First-principles data

[r²SCAN] a-InZnO (In:Zn = 5:1), In atom (bonded to 6 O; 3.88 Å from the defect) at interstitial H (charge -1; as H on metal; nearest metals In at 1.9 Å, In at 2.0 Å, In at 2.2 Å, In at 3.2 Å and Zn at 3.3 Å) (remark: not checked against measurements; a learned potential made the glass; usually not the lowest form at this charge; without the cell's charged background, about 0.2 eV higher per unit of positive charge; with the core hole its sign may differ): initial-state ΔBE(In 1s) vs. the In mean in the defect-free film = -0.29 eV, In 1s binding energy shift without final-state effects, relative to the same atom in the absence of the defect = -0.49 eV
[r²SCAN] a-InGaZnO (In:Ga:Zn = 2:1:2), O atom (bonded to 2 In and 2 Ga at 1.96 to 2.34 Å), defect-free, quenched sample 4 (remark: such values missed their lab check; a learned potential made the glass): ¹⁷O NMR quadrupolar coupling parameter C_Q = 2.41 MHz, EFG asymmetry parameter η = 0.85
[r2SCAN on HSE06 geometries] β-Ga2O3, Cu at the Ga position, charge 0, spin 1, on the Ga site with 6 O at a mean 2.00 Å, about Cs symmetry, nucleus: O with 3 Ga at 1.87 to 2.08 Å and 1 Cu at 1.98 Å, 1.98 Å from the atom with the most spin (remark: the sign means little, as η is near 1): ¹⁷O NQCC = 2.10 MHz
[ωB97M-V//ωB97X-D3(BJ)] bimolecular gas-phase exchange Ga(CH3)3 + AlH(CH3)2 → GaH(CH3)2 + Al(CH3)3 (remark: not checked against measurements): heat of reaction ΔH at 298 K = -12.3 kJ mol⁻¹, ΔrG(100 °C, 1 bar) = -11.1 kJ mol⁻¹, ΔrG(200 °C, 1 bar) = -10.9 kJ mol⁻¹, ΔrG(300 °C, 1 bar) = -10.7 kJ mol⁻¹, ΔrG(400 °C, 1 bar) = -10.5 kJ mol⁻¹
[RPBE//r2SCAN+rVV10] Si(001)-(2×1), bare except at the reaction site, reaction SiHCl* → SiCl* + H* (decomposition of an adsorbed fragment; the group's H moves to a surface Si atom that is bonded to its site) bridging neighbouring atoms of two dimers in one row (Si and Si), 2.36 nm² cell (remark: r2SCAN+rVV10 missed its lab check on barriers; a spin crossing wasn't calculated; a state with two lone dangling bonds may have a lower, spin-polarized form; its electronic state is in doubt): ΔE‡_rev = 0.72 eV
[r2SCAN+rVV10] supported Ta_6 cluster on 1L HfS2 (1T polytype), lowest heaped or upright form: shortest Ta-Ta distance in the cluster = 2.39 Å, shortest bond length to surface S = 2.35 Å, total Bader charge of the cluster = 3.32 e, net spin magnetisation of the cluster by Hirshfeld partitioning = 0.0 μ_B, energy to detach the cluster from the support with its shape held frozen (positive if bound) = 10.22 eV
[ωB97M-V/SMD//B3LYP-D4 with 12 explicit outer waters] the aqueous equilibrium [WOF4(OH)]⁻ ⇌ [WO2F4]²⁻ + H⁺ (remark: this method missed its lab check; the method's mean absolute error on like measurements is 1.6 log units): pKa (25 °C) = -2.1, standard molar Gibbs energy of reaction at 25 °C = -11.9 kJ mol⁻¹
[r²SCAN] amorphous InGaZnO4 generated with a cooling rate of 3 K/ps, Zn atom (bonded to 4 O at 1.90 to 2.08 Å), defect-free, quenched sample 5 (remark: such values missed their lab check; a learned potential made the glass): ⁶⁷Zn quadrupole coupling C_Q (eQV_zz/h) = -19.5 MHz, EFG asymmetry parameter η = 0.66
[r2SCAN with a full core hole] a-InGaZnO (In:Ga:Zn = 10:1:1), O atom (neighbours Ga at 1.86 Å (which has 4 O), In at 2.06 Å (5 O), In at 2.17 Å (3 O); 3.22 Å from the defect) at an O vacancy (charge 0; the missing O was bonded to 3 In; nearest metals In at 1.4 Å, In at 2.1 Å, In at 2.2 Å, In at 3.2 Å and In at 3.6 Å), 1 eV broadening, energy scale calibrated to ZnO's measured peak (remark: such values missed their lab check; a learned potential made the glass): E_onset (O K-edge, σ = 0.25 Mb) = 531.34 eV, centre of gravity of the oxygen K-edge X-ray absorption spectrum over 528–548 eV = 538.16 eV, energy position of peak 1 of 3 in the O K-edge X-ray absorption near-edge structure = 534.4 eV, O K-edge photoabsorption peak location (no. 2 of 3) = 537.8 eV, hν at O K-edge XAS peak 3 of 3 = 539.5 eV
[ωB97X-D3(BJ)] gaseous SbFBr⁻, singlet, anion of: bromofluoroantimony (remark: a ground state's spin is unsure): net atomic charge of antimony in the Hirshfeld scheme = -0.27 e, net atomic charge of fluorine in the Hirshfeld scheme = -0.35 e, net atomic charge of bromine in the Hirshfeld scheme = -0.38 e
[r2SCAN+rVV10] Ga,F-codoped polar orthorhombic ZrO2 (Pca2₁) with Ga on 3.12% of cation sites and F on 1.56% of anion sites, stress-free, one quasi-random Zr31GaO63F cell: volume per cation = 33.86 Å3, avg. polar displacement of anions vs. ideal fluorite lattice sites = 0.272 Å
[r2SCAN-D4/SMD//B3LYP-D4] the aqueous oxidation of the Si-Ge bond of Si(GeH3)F2-GeH3 (a cluster model of SiGe) by HO2⁻, 3 further explicit waters, etchant at 1 mol/L, multistep oxidation (remark: this method missed its lab check; another path, with a much lower barrier, may be taken instead; ωB97M-V's barriers for Ge and SiGe are far above those from measured etch rates): largest free energy barrier at 25 °C measured from the reactants or any preceding minimum = 22.9 kJ mol⁻¹, log10(k_Eyring/s⁻¹) per bond at 25 °C with 1 mol/L etchant = 8.8
[HSE06] zircon-type HfSiO4, Si on the Hf site, charge +2, spin 1, about C1 symmetry, nucleus: O with 1 Si at 1.67 Å and 1 Hf at 2.15 Å, 2.85 Å from the atom with the most spin (remark: a lower, rearranged state exists): ¹⁷O HFC principal value Aii (lowest in magnitude) = 32.3 MHz, principal component of A(¹⁷O) with the second-largest magnitude = 34.1 MHz, ¹⁷O principal hyperfine coupling constant (largest in magnitude) = -140 MHz, core-polarization contribution to the ¹⁷O isotropic hyperfine coupling constant = 48.9 MHz
[a collision-limit estimate on r2SCAN-D4//PBE0-D3(BJ)] gas-phase reaction Re(CF3)(CO)5 → Re(CF3)(CO)4 + CO (remark: not checked against measurements): log10(k∞,max/s⁻¹) at 200 °C = -1.9, log10(k∞,max/s⁻¹) at 300 °C = 1.5, log10(k∞,max/s⁻¹) at 400 °C = 3.9
[r2SCAN+rVV10] one Mo atom on free-standing pristine monolayer h-BN, at 6% biaxial tension, where it lands, in a periodic sheet of 72 atoms: HOMO energy referenced to vacuum at the atom-bearing face = -4.46 eV, ε_LUMO relative to E_vac on the atom's side = -1.88 eV
[r²SCAN] a-InGaZnO (In:Ga:Zn = 1:2:1), Ga atom (bonded to 4 O; 2.96 Å from the defect) at interstitial H (charge -1; as H on metal; nearest metals Ga at 1.5 Å, Ga at 2.7 Å, In at 2.8 Å, Ga at 3.0 Å and Ga at 3.0 Å) (remark: such values missed their lab check; a learned potential made the glass; usually not the lowest form at this charge; includes a lasting rearrangement of the glass): C_Q (e²qQ/h) of ⁷¹Ga = -25.9 MHz, EFG asymmetry parameter η = 0.60